Simulation summary

When HBr-treated Al2O3(1-102) (alpha phase, bare before treatment, 4.1 molecules adsorbed per nm²) (simulation cell with a 1.22 nm² cross-section parallel to the surface) is calculated with r²SCAN+rVV10 (remark: from a provisional projection), the mean ICOHP of the intact back bonds to Al before the modification (surface O bonded to 1 H of the added atoms) is -5.51 eV and the mean ICOHP of the intact back bonds to Al after the modification (surface O bonded to 1 H of the added atoms) is -4.11 eV.